Simulation summary

We ran r2SCAN+rVV10 on the ligand transfer O* + SOCl2 → O-SOCl* + Cl*, which hands Cl to a top W atom (originally bonded to 5 O) on uncovered monoclinic WO3 (001) (1.08 nm² supercell) and found that its Cl-W distance at the transition state (a bond that the reaction forms) is 2.54 Å, its S-O distance at the transition state (a bond that the reaction forms) is 1.97 Å, its S-Cl distance at the transition state (a bond that the reaction breaks) is 2.75 Å and its lower bound on the transition state's imaginary frequency is 158 cm-1.